DFT results

W substituting for Ni at the Σ5 (310)[001] symmetric tilt grain boundary in fluorite NiSi2, one solute atom per 0.92 nm² | RPBE (remark: not checked against measurements; may depend strongly on the coverage; the fracture surfaces are metastable; the cut leaves faces that lie above the crystal's plain ones) | effect of solute on work of separation, per solute atom, Rice-Wang (positive = cohesion-enhancing, negative = embrittling), ground-state solute site on either fracture surface -0.08 eV
2×1-reconstructed (100) face of silicon with one hydrogen atom chemisorbed on every dimer atom, band of the C-N stretch of N bonded to C and Mo (mixed with the Mo-N stretch of N bonded to C and Mo; the 3rd highest in wavenumber of 3 such; 2 modes per cell) at the reacting site after the step Si-H* + Mo(NtBu)2(NMe2)2 → Si-Mo(NtBu)2(NMe2)* + HNMe2, simulation cell of 1.2 nm² | r2SCAN+rVV10 (remark: not checked against measurements; the product may have lower forms) | infrared intensity per cell for polarization perpendicular to the surface 0.2 km/mol
bare AlN(10-10), C atom (in C9H24HfN3; bonded to 2 H, N and C; one of 3 alike) of reacted Hf(NEtMe)4 (split into C9H24HfN3 (on Al and N) and C3H8N (on Al)), coverage 0.59 per nm² | HSE06 ΔSCF on r2SCAN+rVV10 geometries (remark: its lab check passed, but had no case like this; other products may be lower) | C 1s BE (vs. E_vac of the adsorbate-free surface, one-point calibration to experiment) 290.82 eV
layered hexagonal GaN co-doped with 16.7 cat% Mg and 16.7 cat% Hf, held flat, film constrained in plane to the (0001) net of the wurtzite phase, equibiaxial strain +2%, alloy modeled by one Ga₃₂Mg₈Hf₈N₄₈ SQS | r2SCAN+rVV10 (remark: not checked against measurements) | energy referenced to the wurtzite film 244.9 meV per formula unit
amorphous SiO₂ with 4.1 nm⁻² Si-CH₃, one impact of a neutral 25 eV Ar atom, incident along the normal, on a line that passes 0.98 Å from H 1.2 Å above the top and 1.54 Å from H 1.4 Å above the top, slab at 0 K | r2SCAN molecular dynamics (remark: not checked against measurements; the total energy wasn't well conserved; one trajectory, not a mean; a learned potential made the glass) | reflected Ar kinetic energy 1.14 eV | kinetic energy of reflected argon normalised to its impact energy (E/E0) 4.6 %
bare (110)-oriented RuAl surface, ordered monolayer of the alcohol C10H5F17O (R-OH → RO* + ½ H2, R = 1H,1H,2H,2H-perfluorodecyl), 2.66 molecules per square nanometre, with 1 in the computational cell | optB88-vdW on rev-vdW-DF2 geometries (remark: not checked against measurements; r2SCAN+rVV10's magnetism here may be an artefact; noisy by about 0.05 eV) | substrate work function before coating 4.91 eV
baddeleyite-type hafnium oxide, lutetium–fluorine defect pair (Lu_Hf–F_O), charge +1, spin 1/2, on the O site with 3 Hf at a mean 2.08 Å, about C1 symmetry, nucleus: Hf with 7 O at 2.04 to 2.24 Å, 2.15 Å from the atom with the most spin | HSE06 (remark: the isotropic part lacks core polarization) | isotropic component of the ¹⁷⁷Hf hyperfine tensor -16.9 MHz | axial part (A∥ − A_iso)/2 of the ¹⁷⁷Hf hyperfine tensor -0.74 MHz
fluorinated α-Al₂O₃(0001) with 10.2 F/nm², ligand transfer F* + SiCl3(CH3) → Cl* + SiFCl2(CH3), which hands Cl to a top Al atom (originally bonded to 2 O and 2 F), cell area 1.37 nm² | r2SCAN+rVV10 (remark: not checked against measurements; the starting site has a lower form) | energy of the lowest-energy bound state located relative to the separated reactants -1.08 eV | ΔE_rxn from the most strongly bound state found to the separated products 0.76 eV